Computed values

Task: estimate the DFT-HSE06 result for BaSrCa2Zn2N4 (space group Amm2).
Answer: mean atomic volume 19 Å3/atom

Task: estimate the DFT-HSE06 result for a (100)-oriented WRu₃ surface (space group I4/mmm) (7.6 Å film).
Answer: workfunction 4.7 eV

Task: estimate the MACE-MPA-0 (machine-learned potential) result for Cs2OsCl6 (space group Fm-3m).
Answer: mean atomic volume 33 Å3/atom

Task: estimate the revTPSS result for CdHgMgO₃ (space group Cc) (remark: doubtful: it includes the strain energy of another functional's geometry).
Answer: formation energy per atom -1.2 eV/atom